Simulation summary

## InGaZnO4 in a low-density amorphous state at 5.24 g/cm³, O atom (bonded to 3 In; 3.98 Å from the defect) at an O vacancy holding two H (charge +2; as one H on metal and a hydroxyl; the missing O was bonded to 2 In and 1 Ga; nearest metals Ga at 1.8 Å, In at 2.3 Å, In at 2.4 Å, Ga at 3.2 Å and In at 3.4 Å)
LAK on r2SCAN geometries results
remark: such values missed their lab check; a learned potential made the glass
¹⁷O quadrupolar coupling constant C_Q: 5.12 MHz

## SiOCH model surface of methylated a-SiO2 (2.8 Si-CH3/nm², 1.4 OH/nm²), reaction GeH4 → GeH3* + H* (with the H going to the surface's O, opening one of the surface's Si-O bonds), 10 Pa gas pressure, 1.45 nm² cell
transition-state theory on rev-vdW-DF2//r2SCAN+rVV10 results
remark: this method missed its lab check on sticking probabilities; a lower path may exist; one patch of a glass that a learned potential made; the slab may have a lower form; with estimated vibrations
lg(k/s⁻¹) for the reaction starting from the adsorbed state, 250 °C: -14.3

## a-HfO2 with an OH site density of 6.7 sites/nm², HfCl4 adsorbed on a full inhibitor layer of pyrrole (bound by pyrrole + OH* → C4H4N* + H2O; 3.3 per nm²), 10 Pa gas pressure, 1.19 nm² cell
transition-state theory on HSE06-D3(BJ)//r2SCAN+rVV10 results
remark: not checked against measurements; one patch of a glass that a learned potential made; with estimated vibrations
log10 of the fractional coverage of physisorbed or chemisorbed intact molecules in equilibrium with the gas at 250 °C, not counting reactions: -3.7

## adsorbed Zn atom on Ru(0001)
rev-vdW-DF2 results
remark: this method missed its lab check
E_ads (negative if bound): -1.64 eV
ΔE_f (reference: Zn(s)): -0.54 eV

## diamond cubic Si, Tc at an interstitial site (Tc_i), charge -1, spin 1, about Td symmetry, nucleus: Si with 4 Si at 2.35 to 2.36 Å, 8.17 Å from the atom with the most spin, mean of 12 alike
HSE06 results
remark: sensitive to the k-mesh; the isotropic part lacks core polarization
Si-29 contact hyperfine constant: -2.44 MHz
anisotropic ²⁹Si hyperfine constant b (A∥ = a + 2b): -0.20 MHz

## the reaction MoO(acac)2* → Mo(acac)2* + O* on Mo(321), acac: acetylacetonate
rev-vdW-DF2 results
remark: this method missed its lab check
energy barrier for the surface reaction from the adsorbed initial state: 0.48 eV

## gas-phase reaction HfCp2Cl2 + Si(OH)(CH3)(OSiH3)2 → Hf(OSi(CH3)(OSiH3)2)Cp2Cl + HCl, second reactant: a molecular model of a silanol beside a methyl; surface modeled: a low-k organosilicate
PW6B95-D3(BJ)//ωB97X-D3(BJ) results
remark: not checked against measurements
enthalpy of reaction at 298 K: -4.0 kJ mol⁻¹

## acetic acid adsorbed on bare α-Al2O3(0001), coverage 0.73 per nm², reacted: split into C2H3O2 (on Al) and H (on O), 1 O-H bond opened
rev-vdW-DF2//r2SCAN+rVV10 results
remark: other products may be lower
E_ads for reactive adsorption from the gas phase (negative if exothermic): -2.24 eV

## adsorbate-free W (110) facet, O atom (in CO; bonded to C, and to W of the surface) of the adsorbed product of the step Ru(dmbd)(CO)3 → Ru(dmbd)(CO)2* + CO* (dmbd = 2,3-dimethylbutadiene), adsorbed at an areal density of 0.88/nm²
r2SCAN ΔSCF on r2SCAN+rVV10 geometries results
remark: not checked against measurements; the product may have lower forms
O 1s binding energy shift vs. C-bonded O in gaseous Ru(dmbd)(CO)3 after adding the work function of the surface without the adsorbate: -3.18 eV
initial-state part of the O 1s shift (relative to O bonded to C in gaseous Ru(dmbd)(CO)3, after adding the adsorbate-free surface's work function): -0.03 eV
final-state (screening) part of the O 1s shift (relative to O bonded to C in gaseous Ru(dmbd)(CO)3, after adding the adsorbate-free surface's work function): -3.15 eV